Within rVV10, Sb$_{2}$SnSe$_{5}$ (P1) is found to have an effective mass of electrons of 0.51 mₑ.
Ba6ZrSe2S6 (Fm-3m) was studied in r2SCAN meta-GGA, where its effective mass of electrons equals 0.60 mₑ.
Within DFT (PBEsol), KAuO (I4/mmm) (remark: doubtful) is found to have an effective mass of electrons of 0.37 mₑ.
In3Ga2AlP6 (C222) was studied in DFT (PBEsol), where its effective mass of electrons equals 0.11 mₑ.
AgBeAs (P6$_{3}$/mmc) was studied in r2SCAN+D4, where its effective mass of electrons equals 0.19 mₑ.
ScSn$_{2}$NbO$_{6}$ (Amm2) was studied in LMBJ (remark: doubtful), where its effective mass of electrons equals 1.15 mₑ.
CaTlSbBr3Cl3 (P1) was studied in MVS (remark: doubtful), where its effective mass of electrons equals 1.18 mₑ.
ordered Cd$_{0.625}$Hg$_{0.125}$Zn$_{0.25}$S (P3m1) was studied in r2SCAN meta-GGA, where its effective mass of electrons equals 0.15 mₑ.
CsScO2 (P63/mmc) was studied in HSE06 hybrid DFT, where its effective mass of electrons equals 0.42 mₑ.
BeCd$_{3}$S$_{2}$Te$_{2}$ (R3m) was studied in HSEsol, where its effective mass of electrons equals 0.16 mₑ.
LiAgAl$_{2}$Te$_{2}$Se$_{2}$ (C2) was studied in DFT (PBEsol), where its effective mass of electrons equals 0.17 mₑ.
Na$_{2}$Mg$_{2}$PBi (P4mm) was studied in r2SCAN+D4, where its effective mass of electrons equals 0.17 mₑ.
Within DFT-LDA, InSbV$_{2}$O$_{8}$ (P2) is found to have an effective mass of electrons of 1.30 mₑ.
PbBi$_{2}$O$_{4}$ (R-3m) was studied in DFT-LDA, where its effective mass of electrons equals 1.66 mₑ.
Within BLYP, ordered PbZnSe$_{0.5}$S$_{0.5}$Te (Pm) is found to have an effective mass of electrons of 0.18 mₑ.
CaMgVI$_{6}$ (P312) was studied in vdW-DF2 (remark: doubtful), where its effective mass of electrons equals 3.08 mₑ.
NbOsBi (F-43m) was studied in DFT (PBEsol) (remark: doubtful: the gap is so narrow that the bands may be inverted), where its effective mass of electrons equals 0.31 mₑ.
Within r2SCAN meta-GGA, Rb2CdGeSe4 (I-42m) is found to have an effective mass of electrons of 0.53 mₑ.
K$_{2}$NaSbO$_{4}$ (I-4) was studied in r2SCAN meta-GGA, where its effective mass of electrons equals 0.49 mₑ.
Within HSE06 hybrid DFT, CoAsS$_{4}$ (C2/m) is found to have an effective mass of electrons of 1.06 mₑ.
Within MS2, AuBC$_{4}$N$_{4}$ (P-43m) (remark: doubtful) is found to have an effective mass of electrons of 2.40 mₑ.
SrLuAuS3 (Cmcm) was studied in DFT (PBEsol), where its effective mass of electrons equals 0.25 mₑ.
Within HSE06 hybrid DFT, RbMgSbBr6 (P312) (remark: doubtful) is found to have an effective mass of electrons of 0.99 mₑ.
Within DFT-LDA, NaNCO (R3m) (at 5 gigapascals) is found to have an effective mass of electrons of 0.62 mₑ.